Within r2SCAN, Na3ErF6 (R3) is found to have an E_form of -3.57 eV atom⁻¹.

Within r2SCAN+rVV10, Cs2SnBr2Cl4 (I4/mmm) is found to have an E_form of -1.74 eV atom⁻¹.

Within r2SCAN, CdBeTe2 (I-42d) is found to have an E_form of -0.49 eV atom⁻¹.

Within optB86b-vdW, ThCl (R-3m) is found to have an E_form of -1.27 eV atom⁻¹.

Within r2SCAN, GdPd2Cu3 (Imm2) is found to have an E_form of -0.40 eV atom⁻¹.

Within r2SCAN+rVV10, K3PtAs (Cmcm) is found to have an E_form of -0.31 eV atom⁻¹.

Within r2SCAN, BaYS2 (R-3m) is found to have an E_form of -2.33 eV atom⁻¹.

Within r2SCAN, anatase-type TaON is found to have an E_form of -2.11 eV atom⁻¹.

Within r2SCAN+rVV10, CaLaRh2Si2 (P4/nmm) is found to have an E_form of -0.95 eV atom⁻¹.

Within r2SCAN, ZnIr2Se4 (Fd-3m) is found to have an E_form of -0.49 eV atom⁻¹.

Within r2SCAN, KCdP (P4/nmm) is found to have an E_form of -0.48 eV atom⁻¹.

Within PBE, K2Th5Si12 (Immm) is found to have an E_form of -0.46 eV atom⁻¹.

Nb4B8H (Cm) (spin-paired calculation) was studied in r2SCAN, where its E_form equals -0.52 eV atom⁻¹.

beta-ZrNBr was studied in r2SCAN+D4, where its E_form equals -1.95 eV atom⁻¹.

Within PBE, CsLiPt3Ga2 (P-4m2) is found to have an E_form of -0.48 eV atom⁻¹.

RaO (P6_3/mmc) was studied in r2SCAN, where its E_form equals -2.52 eV atom⁻¹.

Within r2SCAN, TmCu4Ag (F-43m) is found to have an E_form of -0.25 eV atom⁻¹.

Ti2CBi2 (R-3m) was studied in r2SCAN, where its E_form equals -0.54 eV atom⁻¹.

Within r2SCAN, Li8HgCd3Cl16 (Pm) is found to have an E_form of -1.68 eV atom⁻¹.

Within r2SCAN+D4, ZrNCl (P-3m1) is found to have an E_form of -1.89 eV atom⁻¹.

Within r2SCAN, TbNi3B2 (P6/mmm) is found to have an E_form of -0.46 eV atom⁻¹.

Ca2P2S6 (P21/c) was studied in r2SCAN+rVV10, where its E_form equals -1.26 eV atom⁻¹.

Fe2TlP2 (I4/mmm) was studied in r2SCAN, where its E_form equals -0.18 eV atom⁻¹.

Within r2SCAN, BaIrAl (P4/nmm) (spin-paired calculation) is found to have an E_form of -0.61 eV atom⁻¹.